Calculated properties

S at a vacancy trap on the Ti sublattice of Ti2N in P42/mnm was studied in DFT (r2SCAN) (remark: not checked against measurements; the lowest interstitial has a host atom off its site, which may take a high barrier to reach; in the undisturbed crystal it would dissolve less, bind to vacancies more strongly and perhaps move faster), where its log10 of the vacancies per host atom needed to trap half of the S (100 °C) equals -18.8, its log10 of the vacancies per host atom needed to trap half of the S (400 °C) equals -10.5 and its log10 of the vacancies per host atom needed to trap half of the S (800 °C) equals -6.7.